Simulation summary

Q: What does r2SCAN give for monoclinic Ba3SrHf2S8 in C2?
A: The static k value is 9.7.

Q: What does PBEsol give for rhombohedral Ba2NF in R-3m (pressurized to 8 GPa) (remark: doubtful)?
A: The static k value is 88.1.

Q: What does PBEsol give for orthorhombic K2Li2SnTe4 in Fmm2 ((001) in-plane biaxial strain of +3.6%, no out-of-plane cell relaxation) (remark: doubtful)?
A: The static k value is 11.9.

Task: estimate the PBEsol result for monoclinic Ca3La3As2PS3 in Cm (remark: doubtful).
Answer: static k value 23.0

Task: estimate the r2SCAN result for CaSbO2Cl in P21/m (-1% biaxial strain in the (001) plane).
Answer: static k value 11.6

Q: What does r2SCAN give for triclinic CaIn2PbI5Br in P1?
A: The static k value is 16.2.

Q: What does PBEsol give for monoclinic CaPbCdO2ICl in Cm?
A: The static k value is 13.3.

Q: What does r2SCAN give for B-divanadium pentoxide in C2/c (+4.5% biaxial strain parallel to (010))?
A: The static k value is 156.4.
Measurements on unstrained V2O5 (Pmmn) find a static permittivity of 13.84.

Q: What does r2SCAN give for BeCdGeS2O2 in C2?
A: The static k value is 11.2.

Q: What does r2SCAN give for orthorhombic Ba3SrHf4O12 in Amm2?
A: The static k value is 42.0.

Q: What does PBEsol give for trigonal BaBeAsH in P3m1?
A: The static k value is 14.7.

Task: estimate the r2SCAN result for AgTeO in P1 (-1% biaxial strain in the (001) plane).
Answer: static k value 14.7

Q: What does PBEsol give for cubic NaScRuH6 in F-43m (keeping the NaYRuH6 lattice)?
A: The static k value is 28.6.

Task: estimate the r2SCAN result for rhombohedral Ca3Sc4O9 in R3 (keeping the Sr3Sc4O9 lattice).
Answer: static k value 23.1

Q: What does PBEsol give for triclinic Na2Au2Ba2Te3Se in P1?
A: The static k value is 12.1.

Q: What does PBEsol+D3(BJ) give for cubic BeZn3Te4 in P-43m (+1.5% biaxial strain parallel to (111))?
A: The static k value is 10.6.

Q: What does r²SCAN+D3(BJ) give for orthorhombic YAlO3 (yttrium monoaluminate) in Pnma (uniaxial strain ε = -1.2% along [100])?
A: The static k value is 16.5.
Experimentally, unstrained YAlO3 (orthorhombic, Pnma) has a static permittivity of 16 (at 1 MHz).

Q: What does r2SCAN give for tetragonal BeInAlS4 in I-4?
A: The static k value is 8.3.

Q: What does PBEsol give for orthorhombic GaAlBAs3 in Imm2 (remark: doubtful)?
A: The static k value is 13.8.

Q: What does PBEsol give for orthorhombic SrSc2S2Se2 in Cccm?
A: The static k value is 11.7.

Task: estimate the PBEsol result for rhombohedral Ca2AuO2Cl in R-3m.
Answer: static k value 9.1

Task: estimate the r2SCAN result for rhombohedral FrBe2BO3F2 in R32 (-1% biaxial strain parallel to (0001)).
Answer: static k value 5.0

Q: What does PBEsol give for Ba2MgO2I2 in I4/mmm?
A: The static k value is 9.9.

Task: estimate the PBEsol result for tetragonal Cs2ZnF4 in I4/mmm (keeping the Fr2ZnF4 lattice).
Answer: static k value 10.3

Q: What does r2SCAN give for SrSiO3 in Pm-3m (at 15 GPa)?
A: The static k value is 14.7.
Experimentally, SrSiO3 (C2/c) at ambient pressure has a static permittivity of 7 (approximate value).

Task: estimate the PBEsol result for monoclinic MgZnCd2S3Se in Cm.
Answer: static k value 9.0

Task: estimate the PBEsol result for monoclinic BiScS3 in P21/m.
Answer: static k value 26.8

Task: estimate the r2SCAN result for monoclinic CdMg3S2Te2 in Pm (-0.75% biaxial strain parallel to (001)).
Answer: static k value 7.8

Q: What does PBEsol give for monoclinic LaLuNb2O8 in Cm?
A: The static k value is 54.6.

Task: estimate the PBEsol result for hexagonal BaCdBO3F in P-6.
Answer: static k value 22.2

Q: What does r2SCAN give for tetragonal BaSr3Cl4F4 in I4mm?
A: The static k value is 8.5.

Q: What does N12 give for chalcopyrite silver gallium disulfide in I-42d?
A: The static k value is 9.3.
Experimentally, AgGaS2 (I-42d) has a static permittivity of 8.37 (chalcopyrite).